## MgNi2F6 in P-31m, at 300 K
r2SCAN+U results
phonon thermal conductivity: 11 W/(m·K)
lattice thermal conductivity κ_pure of isotopically pure material: 11 W/(m·K)
κ_ph with boundary scattering for 100 nm grains: 8.1 W/(m·K)
lattice thermal diffusivity: 3.5 mm²/s
volumetric specific heat at constant volume: 3.17 MJ/(m³ K)
anharmonic phonon line width in % of frequency (heat-capacity-weighted average): 1.2

## trigonal Mo2O8Zr in P-3m1, mobile electrons
r2SCAN + spin-orbit coupling results
max. power factor/τ (T = 300 K): 14 ×10¹⁰ W/(m K² s)
max. power factor/τ (T = 600 K): 34 ×10¹⁰ W/(m K² s)
max. power factor/τ (T = 900 K): 50 ×10¹⁰ W/(m K² s)

## orthorhombic AlBaN5O3Si4 in Cmc21
r²SCAN results
maximum phonon wavenumber: 1193 cm⁻¹
highest LO phonon frequency at Γ: 1193 cm⁻¹
average phonon wavenumber: 537 cm⁻¹
Debye temperature Θ_D based on the mean phonon frequency ⟨ω⟩: 1030 K
largest frequency gap in the phonon band structure: 68 cm⁻¹
vibrational energy at 0 K: 99.8 meV/atom

## trigonal AsGaSeSi in P3m1, at 600 K
r2SCAN+rVV10 results
κ_L ∥ a (within one 100 nm grain): 9.6 W/(m·K)
intragranular κ_lat along the b axis (grain size 100 nm): 9.6 W/(m·K)
single-grain lattice thermal conductivity κ_l (c axis, 100 nm grain): 0.56 W/(m·K)

## monoclinic O6SbSr2Y in P21/c
r²SCAN results
F_vib(50 K): 58 meV/atom
F_vib(100 K): 56 meV/atom
F_vib(200 K): 45 meV/atom
F_vib(298 K): 25 meV/atom
F_vib(600 K): -71 meV/atom
F_vib(1000 K): -256 meV/atom

## monoclinic O3PbZr in P21/c, at 600 K
r²SCAN results
phonon thermal conductivity: 1.7 W/(m·K)
lattice thermal conductivity κ_pure of isotopically pure material: 1.7 W/(m·K)
κ_ph with boundary scattering for 100 nm grains: 1.5 W/(m·K)
lattice thermal diffusivity: 0.66 mm²/s
volumetric specific heat at constant volume: 2.62 MJ/(m³ K)
anharmonic phonon line width in % of frequency (heat-capacity-weighted average): 7.3

## tetragonal ordered Mg0.75Zn0.25O in P4/mmm, at 300 K
r²SCAN results
phonon thermal conductivity: 20 W/(m·K)
lattice thermal conductivity κ_pure of isotopically pure material: 21 W/(m·K)
κ_ph with boundary scattering for 100 nm grains: 10 W/(m·K)
lattice thermal diffusivity: 5.9 mm²/s
volumetric specific heat at constant volume: 3.38 MJ/(m³ K)
anharmonic phonon line width in % of frequency (heat-capacity-weighted average): 1.5

## CdCrF6 in R-3
HSE06 results
high-frequency dielectric constant: 2.54
refractive index (RI): 1.60
optical anisotropy Δn: 0.023
reflectance in the transparent region below the gap: 0.053
high-frequency polarizability α_∞: 8.64 Å³ per formula unit